B adatom on Ni(111)
functional: RPBE
nearest Ni neighbor distance in the transition-state geometry of the most favorable hop: 1.82 Å
hTS of the easiest hop (zero at the clean surface's outermost atom): 1.05 Å
net atomic charge from Bader analysis at the saddle of the easiest hop: 0.02 e
magnitude of the adatom's Hirshfeld spin moment at the transition state of the lowest-barrier hop: 0.04 Bohr magnetons